According to r2SCAN meta-GGA, a neutral Cu vacancy in CuSe (space group Cmcm) (site 4c at 0 0.08 0.25, Cu-rich) has an unrelaxed E_form of 0.66 eV and a net moment change of 0.0 Bohr magnetons. According to r2SCAN meta-GGA, the (100) surface of RbVO2(SeO4)·3H2O (space group P21) (ending in O (out of OSe) over H (out of OH), O (out of OH), O, Se (out of OSe) and H, from the bulk band edges) has an IP of 7.8 eV.